Simulation summary

Formula & Space group & Method & Signed inversion gap at the r2SCAN level (positive if normal, negative if inverted) [eV] \\
\hline
In2MgAs2 & R-3m, #166 & r2SCAN with spin-orbit coupling & 0.45 \\
Ba3Pb4Ge2 & P-3m1 & r2SCAN with spin-orbit coupling & -1.27 \\
Hg4BiLiS3 & P-43m, #215 & r2SCAN with spin-orbit coupling & -1.31 \\